Crystal; Case; Method; Remark; log10 of the number of barrier crossings per second per free site from the gas at 1 Torr and 100 °C; log10 of the number of barrier crossings per second per free site from the gas at 1 Torr and 200 °C; log10 of the number of barrier crossings per second per free site from the gas at 1 Torr and 300 °C; log10 of the number of barrier crossings per second per free site from the gas at 1 Torr and 400 °C; lg(k/s⁻¹) for passage over the barrier from the adsorbed state at 100 °C; lg(k/s⁻¹) for passage over the barrier from the adsorbed state at 200 °C
low-cristobalite SiO₂(101) carrying 4.9 single (Q³) SiOH groups per 100 Å²; reaction O-H* + BH3 → O-BH2* + H2 (first ligand exchange), cell area 1.63 nm²; transition-state theory on RPBE//r2SCAN+rVV10; r2SCAN+rVV10 missed its lab check on barriers; -6.0; -4.5; -3.6; -2.9; -0.4; 2.1